Simulation summary

[RPBE//rev-vdW-DF2] the reaction RhCl(CO)2* + B* → Rh(CO)2* + BCl* on Rh(211) precovered with 10.3 B per nm², 1.07 nm² cell (remark: it may split as it lands; the surface itself rearranges): Ea relative to separately adsorbed reactants = 0.85 eV
[r²SCAN] amorphous ternary oxide containing indium and gallium in a mole ratio of 3 to 1, O atom (bonded to 2 In and 1 Ga; 2.50 Å from the defect) at an O vacancy (charge +2; the missing O was bonded to 4 In; nearest metals In at 2.5 Å, In at 2.6 Å, In at 2.7 Å, In at 2.8 Å and Ga at 2.9 Å) (remark: such values missed their lab check; a learned potential made the glass): ¹⁷O C_Q = 3.74 MHz, quadrupole asymmetry parameter η = 0.16